[PBEsol ΔSCF on r2SCAN+rVV10 geometries] clean Ir(111), Si atom (bonded to 4 Br, and to Ir of the surface) of intact adsorbed SiBr4, 0.98 nm⁻² coverage (remark: its lab check passed, but had no case like this; at best metastable, as a reacted form is lower): EB(Si 2p3/2) (EF = 0, calibrated to one experimental line) = 101.12 eV
[HSE06 ΔSCF on r2SCAN+rVV10 geometries] bare (0001) β-Si3N4, surface Si atom (bonded to 3 N, and to N of the adsorbate; 0.3 Å below the adsorbate-free surface's top heavy atom) beside intact adsorbed N2O, 0.67 nm⁻² coverage (remark: its lab check passed, but had no case like this; the surface is metastable, as it has a lower form): Si 2p3/2 binding energy (referenced to the vacuum level of the adsorbate-free surface, calibrated to one measured line) = 107.50 eV, silicon 2p3/2 core-electron binding energy shift (ΔCEBE) from the same level in the substrate = 0.69 eV
[PBEsol ΔSCF on r2SCAN+rVV10 geometries] hydroxylated rutile-phase SnO2(110) with 4.7 on-top OH and 4.7 bridging OH per square nanometre, Si atom (in Cl5Si2; bonded to 3 Cl and Si) of the adsorbed product of the step O-H* + Si2Cl6 → O-Si(SiCl3)Cl2* + HCl (SiCl3 = trichlorosilyl), 0.78 nm⁻² coverage (remark: its lab check passed, but had no case like this; the product may have lower forms): Si 2p3/2 binding energy (referenced to the vacuum level of the adsorbate-free surface, calibrated to one measured line) = 107.74 eV
[PBEsol ΔSCF on r2SCAN+rVV10 geometries] CoSi2(111) (bare, Si-Co-Si termination), Si atom (bonded to 3 H and N) of intact adsorbed SiH3(NMe2), 0.91 nm⁻² coverage (remark: its lab check passed, but had no case like this; at best metastable, as a reacted form is lower): EB(Si 2p3/2) (EF = 0, calibrated to one experimental line) = 101.20 eV, silicon 2p3/2 core-electron binding energy shift (ΔCEBE) from the same level in the substrate = 1.63 eV
[PBEsol ΔSCF on r2SCAN+rVV10 geometries] hydroxylated m-ZrO2(-111) at a bridging OH coverage of 4.5 nm⁻², Si atom (bonded to O and 3 C) of intact adsorbed SiMe3(OEt), 0.75 nm⁻² coverage (remark: its lab check passed, but had no case like this; a bond of the surface opens): Si 2p3/2 binding energy (referenced to the vacuum level of the adsorbate-free surface, calibrated to one measured line) = 106.37 eV
[r2SCAN ΔSCF on r2SCAN+rVV10 geometries] H/Si0.5Ge0.5(100)-(2×1) with two H per dimer, one on each atom, surface Si atom (bonded to 3 Ge, and to Zr of the adsorbate; level with the adsorbate-free surface's top heavy atom) beside the adsorbed product of the step Si-H* + ZrCl4 → Si-ZrCl3* + HCl, 0.82 nm⁻² coverage (remark: its lab check passed, but had no case like this; one random arrangement of the alloy; the product may have lower forms): Si 2p3/2 binding energy (referenced to the vacuum level of the adsorbate-free surface, calibrated to one measured line) = 103.65 eV, silicon 2p3/2 core-electron binding energy shift (ΔCEBE) from the same level in the substrate = -0.30 eV, Si 2p3/2 XPS shift due to initial-state effects, measured from the substrate's own peak = -0.31 eV, final-state contribution to the Si 2p3/2 core-level shift relative to the substrate peak = 0.01 eV
[r2SCAN ΔSCF on r2SCAN+rVV10 geometries] silicon (100) surface (2×1) whose dimers each carry one hydrogen atom and one NH2 group, with all the groups on the same side of the row, Si atom (bonded to 4 F, and to N of the surface) of intact adsorbed SiF4, 0.85 nm⁻² coverage (remark: its lab check passed, but had no case like this): Si 2p3/2 binding energy (referenced to the vacuum level of the adsorbate-free surface, calibrated to one measured line) = 108.26 eV, silicon 2p3/2 core-electron binding energy shift (ΔCEBE) from the same level in the substrate = 5.02 eV, Si 2p3/2 XPS shift due to initial-state effects, measured from the substrate's own peak = 2.42 eV, final-state contribution to the Si 2p3/2 core-level shift relative to the substrate peak = 2.60 eV
[PBEsol ΔSCF on r2SCAN+rVV10 geometries] clean, distorted cubic TaN(100) surface, Si atom (bonded to O and 3 C) of intact adsorbed SiMe3(OMe), 0.65 nm⁻² coverage (remark: its lab check passed, but had no case like this; the thin slab distorts; the surface is metastable, as it has a lower form; the slab is probably too thin, so it may be 0.4 eV off; at best metastable, as a reacted form is lower; the hole is probably overscreened in this small cell): EB(Si 2p3/2) (EF = 0, calibrated to one experimental line) = 102.58 eV
[RPBE ΔSCF on r2SCAN+rVV10 geometries] bare C54-TiSi2(001), surface Si atom (bonded to 2 Si and 4 Ti, and to Ti of the adsorbate; 0.1 Å below the adsorbate-free surface's top heavy atom) beside reacted Ti(NEtMe)4 (split into C9H24N3Ti (on Si and Ti) and C3H8N (on Ti)), coverage 0.64 per nm² (remark: its lab check passed, but had no case like this; the thin slab distorts; the surface is metastable, as it has a lower form; other products may be lower): EB(Si 2p3/2) (EF = 0, calibrated to one experimental line) = 99.04 eV, silicon 2p3/2 core-electron binding energy shift (ΔCEBE) from the same level in the substrate = -0.03 eV
[RPBE ΔSCF on r2SCAN+rVV10 geometries] clean NiSi(010) slab (Miller indices referred to the Pnma cell with b shortest), surface Si atom (bonded to 4 Ni and Si, and to Al of the adsorbate; 0.1 Å above the adsorbate-free surface's top heavy atom) beside intact adsorbed AlHMe2, 0.89 nm⁻² coverage (remark: its lab check passed, but had no case like this; the thin slab distorts; the surface is metastable, as it has a lower form; partly dissociated, with a bond stretched by over 18%; at best metastable, as a reacted form is lower): EB(Si 2p3/2) (EF = 0, calibrated to one experimental line) = 98.86 eV, silicon 2p3/2 core-electron binding energy shift (ΔCEBE) from the same level in the substrate = -0.82 eV
[r2SCAN ΔSCF on r2SCAN+rVV10 geometries] clean 4H-SiC (11-20), Si atom (in C2H6ClSi; bonded to 2 C and Cl, and to C of the surface) of reacted SiMe3Cl (split into C2H6ClSi (on C and Si) and CH3 (on Si)), 0.93 nm⁻² coverage (remark: its lab check passed, but had no case like this; other products may be lower): Si 2p3/2 binding energy (referenced to the vacuum level of the adsorbate-free surface, calibrated to one measured line) = 107.06 eV, silicon 2p3/2 core-electron binding energy shift (ΔCEBE) from the same level in the substrate = 1.53 eV, Si 2p3/2 XPS shift due to initial-state effects, measured from the substrate's own peak = 0.99 eV, final-state contribution to the Si 2p3/2 core-level shift relative to the substrate peak = 0.54 eV
[r2SCAN ΔSCF on r2SCAN+rVV10 geometries] fluorinated m-HfO2(-111) at a coverage of 18.3 F atoms nm⁻², Si atom (bonded to 2 H and 2 N) of intact adsorbed SiH2(NHtBu)2, 0.76 nm⁻² coverage (remark: its lab check passed, but had no case like this; the surface is metastable, as it has a lower form; a bond of the surface opens): Si 2p3/2 binding energy (referenced to the vacuum level of the adsorbate-free surface, calibrated to one measured line) = 106.87 eV
[r2SCAN ΔSCF on r2SCAN+rVV10 geometries] Ge(100)-(2×1), with one H on each dimer atom, Si atom (in C4H13N2Si; bonded to H and 2 N, and to Ge of the surface) of the adsorbed product of the step Ge-H* + SiH(NMe2)3 → Ge-SiH(NMe2)2* + HNMe2, coverage 0.78 per nm² (remark: its lab check passed, but had no case like this; the product may have lower forms): Si 2p3/2 binding energy (referenced to the vacuum level of the adsorbate-free surface, calibrated to one measured line) = 105.00 eV
[RPBE ΔSCF on r2SCAN+rVV10 geometries] clean Pt(111), Si atom (in SiH; bonded to H, and to 3 Pt of the surface) of reacted SiH4 (split into SiH (on Pt) and 3 × H (on Pt)), 0.94 nm⁻² coverage (remark: its lab check passed, but had no case like this; other products may be lower): EB(Si 2p3/2) (EF = 0, calibrated to one experimental line) = 99.70 eV
[r2SCAN ΔSCF on r2SCAN+rVV10 geometries] (110) surface of molybdenum with a 2×1 superstructure of oxygen in threefold hollows at half-monolayer coverage, Si atom (in C8H21N2Si; bonded to H and 2 N, and to O of the surface) of reacted SiH2(NHtBu)2 (split into C8H21N2Si (on O) and H (on Mo)), 0.55 nm⁻² coverage (remark: its lab check passed, but had no case like this; other products may be lower): EB(Si 2p3/2) (EF = 0, calibrated to one experimental line) = 101.75 eV
[PBEsol ΔSCF on r2SCAN+rVV10 geometries] hydroxylated α-Al2O3(0001) slab carrying 15.3 bridging OH groups per square nanometer of surface, Si atom (in a molecule with no bond to the surface; bonded to 2 H and 2 N) of intact adsorbed SiH2(NHtBu)2, 0.73 nm⁻² coverage (remark: its lab check passed, but had no case like this): Si 2p3/2 binding energy (referenced to the vacuum level of the adsorbate-free surface, calibrated to one measured line) = 105.45 eV